{"compound": "amorphous Al2O3 with 7.2 OH per nm²", "system": "surface Al atom (bonded to 4 O, and to C of the adsorbate; 1.5 Å below the adsorbate-free surface's top heavy atom) beside reacted ZnEt2 (split into C2H5Zn (on O) and C2H5 (on Al)), coverage 0.45 per nm²", "method": "HSE06 ΔSCF on r²SCAN+rVV10 geometries", "remark": "its lab check passed, but had no case like this; one small patch, and a learned potential made the glass; the surface is metastable, as it has a lower form; other products may be lower", "Al 2p3/2 CLS relative to the substrate component [eV]": -0.30}